Computed values

DD-r²SCANH gives P [R-3m] (at a pressure of 6 GPa) a calculated band gap of 0.89 eV. When P (black phosphorus) at ambient pressure is measured, the band gap is 0.3 eV (multilayer).

HSE06 hybrid DFT gives Sc2Ir3Pb2 [R3m] (on the lattice of Sc2Ir3Sn2) a calculated band gap of 0.00 eV.

HSE06 hybrid DFT predicts that ordered AlAs0.875Sb0.125 [I-42m] has a calculated band gap of 1.91 eV.

r2SCAN meta-GGA predicts that L12 TaCo3 [Pm-3m] (-1.5% uniaxial strain along [111]) has a calculated band gap of 0.00 eV.